Calculated properties

Calculations on a 2D sheet of SnGeS₄ [I4₁/a] (thickness of 2 layers) with DFT-LDA yield a VBM depth below vacuum of 5.91 eV.
Calculations on the (001) surface of RbLiF2 [C2/c] (3.9 Å film) with GGA-PBEsol yield a VBM depth below vacuum of 6.07 eV.